Calculated properties

crystal & space group & system & expt. & method & remark & result \\
\hline
Cs2GeSb2 & Ibam & - & - & HSE06 & - & calculated E$_g$ (direct) 1.30 eV; calculated E$_{gap}$ with SO coupling 1.05 eV \\
tetragonal Y$_4$Mg$_3$S$_9$ & I4$_1$/amd, tetragonal & - & - & r2SCAN & - & calculated band gap 2.4 eV \\
rhombohedral In$_3$SbO$_6$ & R-3, rhombohedral & - & - & r2SCAN & - & formation energy from the elements -1.7 eV per atom \\
cubic BaTm$_{63}$ & Fm-3m, cubic & - & - & PBEsol & - & B$_0$ 45 GPa \\
Bi2O3 & Pnma & - & Bi2O3 (phase not stated): density 9.044 g/cm³ (from fused basic nitrate) & r2SCAN+D4 & - & volumetric mass density 8.73 g/cm³ \\
tetragonal K$_2$HgSnS$_4$ & I-42m, tetragonal & - & - & HSE06 & - & calculated E$_g$ (direct) 2.96 eV \\
TbNi3GaB & P6/mmm & C_i center & - & revTPSS & in a cell of 12 atoms & binding energy of an extra carbon atom to the host lattice -1.48 eV; relaxation volume Ω$_{rel}$ of an interstitial carbon atom 8.7 Å³ \\
FeB-type LaSi & Pnma & (001) surface & - & r2SCAN+rVV10 & - & work function 2.7 eV \\
orthorhombic Sc$_2$WO$_6$ & Pbcn, orthorhombic & - & - & r2SCAN & - & magnetization M 0.0 μB/atom \\
orthorhombic BaCu$_9$Al$_4$ & Ima2, orthorhombic & - & - & r2SCAN & - & G 44 GPa; Young modulus 115 GPa \\
orthorhombic BaW$_{30}$Al$_4$Ge$_2$B$_{32}$ & Cmmm, orthorhombic & - & - & r2SCAN & - & magnetization M 0.0 μB/atom \\
tetragonal Ba$_2$LaTh$_2$Sb$_3$S$_2$ & I4/mmm, tetragonal & - & - & r2SCAN+rVV10 & - & B$_0$ 64 GPa \\